Computed values

MgCuYTe₃ in P2₁/m, electrons | r²SCAN with spin–orbit coupling (remark: The undoped crystal's own electrons and holes change the coefficient by 10 μV/K or more up to 10¹⁸ per cm³ at 600 K and up to 10¹⁹ at 900 K, and the second set's often at heavier doping and lower temperature too. Those values hang on the gap, and on giving electrons and holes the same relaxation time. r2SCAN usually makes a gap too narrow. HSE06 gives these bands a gap of 0.88 eV) | Seebeck coefficient at 300 K (doping 1e+18 per cm³): -399 μV/K | Seebeck coefficient at 300 K (doping 1e+19 per cm³): -208 μV/K | Seebeck coefficient at 300 K (doping 1e+20 per cm³): -65 μV/K | Seebeck coefficient at 300 K (doping 1e+21 per cm³): -30 μV/K
Al₂GaScO₆ in C2/c, electrons | HSE06 with spin–orbit coupling | Seebeck coefficient at 300 K (doping 1e+18 per cm³): -384 μV/K | Seebeck coefficient at 300 K (doping 1e+19 per cm³): -194 μV/K | Seebeck coefficient at 300 K (doping 1e+20 per cm³): -62 μV/K
CeTi2O6 in C2/c, electrons | r²SCAN with spin–orbit coupling (remark: The undoped crystal's own electrons and holes change the coefficient by 10 μV/K or more up to 10¹⁹ per cm³ at 900 K, and the second set's often at heavier doping and lower temperature too. Those values hang on the gap, and on giving electrons and holes the same relaxation time. r2SCAN usually makes a gap too narrow. HSE06 gives these bands a gap of 3.08 eV; The electrons are so heavy that they may hop rather than move in bands, which the calculation assumes) | Seebeck coefficient at 300 K (doping 1e+18 per cm³): -849 μV/K | Seebeck coefficient at 300 K (doping 1e+19 per cm³): -651 μV/K | Seebeck coefficient at 300 K (doping 1e+20 per cm³): -452 μV/K | Seebeck coefficient at 300 K (doping 1e+21 per cm³): -252 μV/K
ZrBaN₂ in P4/nmm, electrons | HSE06 with spin–orbit coupling | Seebeck coefficient at 300 K (doping 1e+18 per cm³): -458 μV/K | Seebeck coefficient at 300 K (doping 1e+19 per cm³): -260 μV/K | Seebeck coefficient at 300 K (doping 1e+20 per cm³): -75 μV/K